{"compound": "tetragonal Mn2CoPd", "space_group": "P4/mmm", "method": "r2SCAN meta-GGA", "plasma frequency [eV]": 5.30, "rms Fermi velocity [×10⁵ m/s]": 7.17, "resistivity times mean free path [×10⁻¹⁶ Ω m²]": 13.4, "lowest plasma frequency [eV]": 4.48, "highest plasma frequency [eV]": 5.67, "resistivity times mean free path along best axis [×10⁻¹⁶ Ω m²]": 11.7}
{"compound": "tetragonal K3NiO2", "space_group": "P42/mnm", "method": "r2SCAN meta-GGA", "bulk over shear modulus": 2.35, "longitudinal sound speed [km/s]": 4.43, "transverse sound speed [km/s]": 2.31, "mean sound speed [km/s]": 2.58, "Debye temperature [K]": 278, "minimum lattice thermal conductivity [W/(m K)]": 0.66}
{"compound": "trigonal SrLa2Te3", "space_group": "P-3m1", "method": "r²SCAN+rVV10", "plasma frequency [eV]": 2.61, "rms Fermi velocity [×10⁵ m/s]": 4.46, "resistivity times mean free path [×10⁻¹⁶ Ω m²]": 34.7, "lowest plasma frequency [eV]": 1.28, "highest plasma frequency [eV]": 3.06, "resistivity times mean free path along best axis [×10⁻¹⁶ Ω m²]": 25.6}
{"compound": "tetragonal Mg5Zr", "space_group": "P4/mmm", "method": "r2SCAN meta-GGA", "nearest neighbours (Mg–Mg) [Å]": 3.12, "nearest neighbours (Mg–Zr) [Å]": 3.15}
{"compound": "orthorhombic Hf3RuIr2", "space_group": "Cmmm", "method": "r2SCAN meta-GGA", "resistivity times mean free path along worst axis [×10⁻¹⁶ Ω m²]": 17.5, "spin polarisation of current [%]": 20}
{"compound": "monoclinic NiInZrTe3", "space_group": "P21/m", "method": "r²SCAN+rVV10", "resistivity times mean free path along worst axis [×10⁻¹⁶ Ω m²]": 104}
{"compound": "trigonal RbInUCl6", "space_group": "P-31c", "method": "r²SCAN+U", "other spins edge below the valence band top [eV]": 0.43, "other spins edge above the conduction band bottom [eV]": 0.89}
{"compound": "PdAuTe4", "space_group": "C2/m", "method": "r²SCAN+rVV10", "mean Bader basin volume (Pd) [Å³]": 18.4, "mean Bader basin volume (Au) [Å³]": 22.6, "mean Bader basin volume (Te) [Å³]": 27.8}